formula	symmetry	system	theory	remark	DOS near E_F (about ±0.2 eV) [states/eV per atom]
tetragonal CoPtNi2	I-4m2, no. 119	(100)-oriented surface, 3.6 Å film	DFT-r2SCAN	doubtful	1.052